First-principles data

crystal	symmetry	functional	result
BaAg4In6	P-6m2, hexagonal	r²SCAN	ε″ (interband, 0.5 eV) 135; ε″ (interband, 0.75 eV) 92; ε″ (interband, 1 eV) 63; ε″ (interband, 1.25 eV) 43; ε″ (interband, 1.5 eV) 32; ε″ (interband, 2 eV) 23
Zr2Ti3Ir	P6_3/mmc, hexagonal	r²SCAN	ε″ (interband, 3 eV) 18; ε″ (interband, 5 eV) 12
VPd2Au2	I4/mmm	r²SCAN	ε″ (interband, 3 eV) 14; ε″ (interband, 5 eV) 5.6
Sr2PtZn6	P-3m1, trigonal	r²SCAN	ε″ (interband, 0.5 eV) 114; ε″ (interband, 0.75 eV) 61; ε″ (interband, 1 eV) 42; ε″ (interband, 1.25 eV) 29; ε″ (interband, 1.5 eV) 27; ε″ (interband, 2 eV) 16
Ba3Ni2Ga9	Immm	r²SCAN	ε″ (interband, 3 eV) 13; ε″ (interband, 5 eV) 7.0
Ni20Zn3P6	Fm-3m, cubic	r²SCAN	ε″ (interband, 3 eV) 11; ε″ (interband, 5 eV) 6.6
Mg2Pd2Zn3	C2/m, monoclinic	r²SCAN	ε″ (interband, 0.5 eV) 74; ε″ (interband, 0.75 eV) 43; ε″ (interband, 1 eV) 27; ε″ (interband, 1.25 eV) 21; ε″ (interband, 1.5 eV) 15; ε″ (interband, 2 eV) 7.9
La4CuAu3	Pmm2, orthorhombic	r²SCAN	ε″ (interband, 0.5 eV) 78; ε″ (interband, 0.75 eV) 48; ε″ (interband, 1 eV) 35; ε″ (interband, 1.25 eV) 29; ε″ (interband, 1.5 eV) 20; ε″ (interband, 2 eV) 11
SrMgAu10	Pmmm	r²SCAN	ε″ (interband, 0.5 eV) 97; ε″ (interband, 0.75 eV) 40; ε″ (interband, 1 eV) 21; ε″ (interband, 1.25 eV) 14; ε″ (interband, 1.5 eV) 12; ε″ (interband, 2 eV) 12
VFe2Rh	P4/mmm, tetragonal	r²SCAN	ε″ (interband, 0.5 eV) 40; ε″ (interband, 0.75 eV) 33; ε″ (interband, 1 eV) 21; ε″ (interband, 1.25 eV) 24; ε″ (interband, 1.5 eV) 31; ε″ (interband, 2 eV) 45
TiRh4Ga3	P4/mmm, tetragonal	r²SCAN	ε″ (interband, 3 eV) 20; ε″ (interband, 5 eV) 9.3
Eu2In	Pnma, orthorhombic	r²SCAN	ε″ (interband, 0.5 eV) 42; ε″ (interband, 0.75 eV) 29; ε″ (interband, 1 eV) 28; ε″ (interband, 1.25 eV) 21; ε″ (interband, 1.5 eV) 19; ε″ (interband, 2 eV) 14
CaLaPd4Si4	P4/mmm, tetragonal	r²SCAN	ε″ (interband, 0.5 eV) 56; ε″ (interband, 0.75 eV) 43; ε″ (interband, 1 eV) 30; ε″ (interband, 1.25 eV) 24; ε″ (interband, 1.5 eV) 17; ε″ (interband, 2 eV) 8.4
BaPdAsO6	P312	r²SCAN	ε″ (interband, 0.5 eV) 7.2; ε″ (interband, 0.75 eV) 5.2; ε″ (interband, 1 eV) 3.5; ε″ (interband, 1.25 eV) 3.2; ε″ (interband, 1.5 eV) 2.2; ε″ (interband, 2 eV) 0.47
Ti2V3C4	C2/m, monoclinic	r²SCAN	ε″ (interband, 3 eV) 16; ε″ (interband, 5 eV) 12
ZrIr6Zn5	Cmmm, orthorhombic	r²SCAN	ε″ (interband, 3 eV) 15; ε″ (interband, 5 eV) 9.3
Y2HfAl9	P4/mmm, tetragonal	r²SCAN	ε″ (interband, 0.5 eV) 53; ε″ (interband, 0.75 eV) 33; ε″ (interband, 1 eV) 24; ε″ (interband, 1.25 eV) 18; ε″ (interband, 1.5 eV) 17; ε″ (interband, 2 eV) 24
Ag4Au3Zn4	Imm2, orthorhombic	r²SCAN	ε″ (interband, 3 eV) 5.6; ε″ (interband, 5 eV) 3.8
hexagonal Pd2As	-	r²SCAN	ε″ (interband, 0.5 eV) 83; ε″ (interband, 0.75 eV) 36; ε″ (interband, 1 eV) 22; ε″ (interband, 1.25 eV) 19; ε″ (interband, 1.5 eV) 26; ε″ (interband, 2 eV) 20
Mg7In4Sn	P-3m1, trigonal	r²SCAN	ε″ (interband, 0.5 eV) 124; ε″ (interband, 0.75 eV) 35; ε″ (interband, 1 eV) 33; ε″ (interband, 1.25 eV) 50; ε″ (interband, 1.5 eV) 39; ε″ (interband, 2 eV) 17
YNi4P3	P4/mmm, tetragonal	r²SCAN	ε″ (interband, 0.5 eV) 42; ε″ (interband, 0.75 eV) 22; ε″ (interband, 1 eV) 16; ε″ (interband, 1.25 eV) 15; ε″ (interband, 1.5 eV) 15; ε″ (interband, 2 eV) 14
La3Ni4Si2	C2/m, monoclinic	r²SCAN	ε″ (interband, 3 eV) 12; ε″ (interband, 5 eV) 7.3
KBaBiPoO6	P21/m	r²SCAN	ε″ (interband, 3 eV) 1.7; ε″ (interband, 5 eV) 2.4
Ba2LaS3	P-3m1, trigonal	r2SCAN+rVV10	ε″ (interband, 0.5 eV) 25; ε″ (interband, 0.75 eV) 9.7; ε″ (interband, 1 eV) 2.8; ε″ (interband, 1.25 eV) 1.2; ε″ (interband, 1.5 eV) 0.67; ε″ (interband, 2 eV) 1.8